With PET-OMat-S (machine-learned potential), we obtain for TiCoPtAl (Pmmm, no. 47) a compression modulus of 173 GPa.
With optB88-vdW, we obtain for Al-site Zn (next to 4 Al, 5 Ta and 3 Ti) in TiTaAl₂ (C2/m, no. 12) (1 in 18) (remark: doubtful: it includes the strain energy of another functional's geometry) a substitution energy E_sub of 0.56 eV.
With rev-vdW-DF2, we obtain for the (1 0 0) surface of Mn₂CuSn (Ama2, no. 40) (8.6 Å film) a net magnetic moment μ of 1.36 μB/atom.
Calculations on a neutral O vacancy in MgO (Fm-3m) (54-atom cell, Mg-rich) with r²SCAN yield a defect formation energy of 1.46 eV.
With r²SCAN, we obtain for HfTiZr₂O₈ (C222, no. 21) an E_mix (ref. HfZrO₄ and TiZrO₄, both I-4m2) of 3.941 meV atom⁻¹.
With GGA-PBEsol, we obtain for the (110) surface of MnFePtGa (F-43m) (4.2 Å film) (remark: doubtful: it includes the strain energy of another functional's geometry) an E_surf of 2.06 J m-2.
With LDA, we obtain for the (0 1 0) surface of HfSnO₄ (Cmmm, no. 65) (3.4 Å film) an E_vac − EF of 6.29 eV.
With revPBE, we obtain for NbIrSi (Pnma, no. 62) a D(E) averaged from about 0.4 eV below to about 0.4 eV above EF of 0.387 states/eV per atom.